When the reaction Rh(EtCp)(chd)(g) + 9/4 CH3OH(g) → Rh(s) + 13/2 C2H4(g) + 9/4 CO(g) (chd: 1,3-cyclohexadiene) is calculated with ωB97M(2) with measured sublimation enthalpies (remark: the same calculation in ωB97M-V missed its lab check), the heat of reaction at 298 K (ΔH) is 4.24 eV.
When the reaction Ru(CH2CHCHCH2)(PhEt)(g) + 16 CH3CH2OH(g) → Ru(s) + 16 CH3CHO(g) + 12 CH4(g) (PhEt: ethylbenzene) is calculated with CCSD(T) with measured sublimation enthalpies, the heat of reaction at 298 K (ΔH) is 0.37 eV.
We ran ωB97M(2) with measured sublimation enthalpies on Mo(PF3)6(g) + 18 HCHO(g) → Mo(s) + 18 CO(g) + 6 PH3(g) + 18 HF(g) (remark: the same calculation in ωB97M-V missed its lab check) and found that its heat of reaction at 298 K (ΔH) is 11.45 eV.
We ran ωB97M(2) with measured sublimation enthalpies and rev-vdW-DF2's formation energy of the solid on the reaction MoO2Cl2(g) + 5 SiH4(g) → MoSi2(s) + SiCl2(g) + 2 SiO(g) + 10 H2(g) (remark: the same calculation in ωB97M-V missed its lab check) and found that its heat of reaction at 298 K (ΔH) is 0.43 eV.
We ran ωB97M(2) with measured sublimation enthalpies and rev-vdW-DF2's formation energy of the solid on the reaction NbCp(CO)4(g) + 2 SiH4(g) → NbSi2(s) + 5/3 CH3CCH(g) + 4 CO(g) + 19/6 H2(g) (remark: the same calculation in ωB97M-V missed its lab check) and found that its heat of reaction at 298 K (ΔH) is 2.40 eV.
We ran ωB97M-V with measured sublimation enthalpies on the reaction Ir(acac)3(g) + 21/2 O2(g) → Ir(s) + 9 CO2(g) + 6 CO(g) + 15/2 H2(g) + 3 H2O(g) (acac: acetylacetonate) (remark: this method missed its lab check) and found that its heat of reaction at 298 K (ΔH) is -38.55 eV.
We ran ωB97M(2) with measured sublimation enthalpies and rev-vdW-DF2's formation energy of the solid on the reaction Co(Me-amd)2(g) + Si2H6(g) → CoSi2(s) + HMe-amd(g) + CH3NCNCH3(g) + 1/2 C2H4(g) + 3 H2(g) (HMe-amd: N,N'-dimethylacetamidine, Me-amd: N,N'-dimethylacetamidinate) (remark: the same calculation in ωB97M-V missed its lab check) and found that its heat of reaction at 298 K (ΔH) is -1.24 eV.
When the reaction Ni(Me-amd)2(g) + 2/3 Si3H8(g) → NiSi2(s) + HMe-amd(g) + CH3NCCH2(g) + CH2NH(g) + 8/3 H2(g) (HMe-amd: N,N'-dimethylacetamidine, Me-amd: N,N'-dimethylacetamidinate) is calculated with ωB97M(2) with measured sublimation enthalpies and rev-vdW-DF2's formation energy of the solid (remark: the same calculation in ωB97M-V missed its lab check), the heat of reaction at 298 K (ΔH) is 0.56 eV.
When the reaction 7 AlH3(N(CH3)3)(g) + Ta(CH3)3Cl2(g) → Al3Ta(s) + 3 AlH2(CH3)(g) + AlHCl2(g) + 7 N(CH3)3(g) + 7 H2(g) is calculated with ωB97M-V with measured sublimation enthalpies and rev-vdW-DF2's formation energy of the solid (remark: this method missed its lab check), the heat of reaction at 298 K (ΔH) is 1.16 eV.
When the reaction Ti(CH3)2Cp2(g) + 7/2 [Al(N(CH3)2)3]2(g) → Al3Ti(s) + 2 Al(N(CH3)2)2(CH3)(g) + 2 AlCp(g) + 17 CH3NCH2(g) + 17/2 H2(g) is calculated with ωB97M-V with measured sublimation enthalpies and rev-vdW-DF2's formation energy of the solid (remark: this method missed its lab check), the heat of reaction at 298 K (ΔH) is 32.19 eV.